Simulation summary

| compound | space group | case | functional | computed smallest direct gap [eV] |
|---|---|---|---|---|
| InAlSb2 (11-20) surface | R3m | film 4.5 angstroms in thickness | revTPSS | 1.429 |